Simulation summary

WC predicts that K2NaAu3C6 (C2/m, No. 12) (remark: doubtful: it includes the strain energy of another functional's geometry) has a mixing energy relative to NaAuC2 and KAuC2 in the P4/mmm structure of 11.73 meV/atom.